DFT results

trigonal Sn₃Hf₃S₆TeSe₅ (P31m) was studied in PBE+D3(BJ), where its density equals 6.129 g/cm³, its mean distance to the nearest neighbour equals 2.616 Å, its lattice constant a equals 6.446 Å, its lattice constant c equals 12.09 Å, its mean distance from Se to its 3 nearest neighbours equals 2.688 Å and its mean distance from Te to its 3 nearest neighbours equals 2.888 Å.
Within PBEsol+D3(BJ), the (001) surface of Cu2As (P4/nmm) (11.9 Å film) is found to have a work function of 4.78 eV.
Within GGA-PBEsol, ferroelectric LiTaO₃ (R3c) is found to have a calculated band gap of 3.80 eV. As measured, it has a band gap of 4.8 eV.
P_S (site 2 of 5) in a sheet of ordered Hf₀.₄Zr₀.₆S₂ (substituted fraction x = 1/20) was studied in revPBE, where its work function equals 6.10 eV.
Within LDA, tetragonal Hf₄CN₂ (I4/mmm) is found to have a volume of 13.0 Å³/atom.
Within HSE06@PBE, the (11-20) surface of GaAlN2 (P3m1) (4.8 Å film) is found to have a calculated band gap of 2.72 eV.
Within r²SCAN, the (0 1 0) face of iridarsenite (IrAs₂) (d_slab = 6.1 Å) is found to have an electron affinity of 4.59 eV.
Within GGA-PBE, orthorhombic ordered SnS₁.₅Te₀.₅ (Ima2) is found to have a lattice constant a of 7.874 Å, a lattice constant b of 10.77 Å and a lattice constant c of 7.562 Å.
Within HSE06, trigonal AlB₃N₄(112̄0) (P3m1) (d_slab = 5.4 Å) is found to have a calculated band gap of 3.67 eV.
Within LDA, hexagonal RbLiO(112̄0) (P6₃/mmc) (d_slab = 6.8 Å) is found to have an ionization potential of 2.28 eV.
Within GGA-PBEsol, In_Si (next to 3 Ge, 2 Si and 5 W) in orthorhombic W₃GeSi₅ (Fmm2) (substituted fraction x = 1/15) is found to have a lattice constant a of 4.583 Å, a lattice constant b of 13.74 Å, a lattice constant c of 7.969 Å, a mean distance from the doped site to its 10 nearest neighbours of 2.709 Å and a change in volume per atom of 2.418 %.
Within PBE0, Ce_Si (site 5 of 5) in monoclinic HfSi₅N₈ (Pm) (substituted fraction x = 1/15) is found to have a calculated widest gap near the Fermi level of 3.905 eV and a calculated gap between filled and empty levels of 3.905 eV.